DFT results

PdSb6 in R-3 (no spin) was studied in r2SCAN meta-GGA, where its E_form equals -0.06 eV per atom.
Br3H3PtRb2 in P31m was studied in r2SCAN meta-GGA, where its E_form equals -0.95 eV per atom.
Within r2SCAN meta-GGA, Mo3ZnGa2B3 in Cmcm is found to have an E_form of -0.30 eV per atom.
Ga2Se5 in I4/m was studied in r2SCAN+D4, where its E_form equals -0.46 eV per atom.
Within r2SCAN meta-GGA, Ruddlesden–Popper Li2Nb2O7Sr in I4/mmm is found to have an E_form of -2.92 eV per atom.
calcium plumbate in Pbam was studied in HSE06 hybrid DFT, where its E_form equals -2.14 eV per atom.
Ba2CaSb2 in P-3m1 was studied in r2SCAN+rVV10, where its E_form equals -1.17 eV per atom.
Within r2SCAN meta-GGA, AgLiMgSn in F-43m is found to have an E_form of -0.21 eV per atom.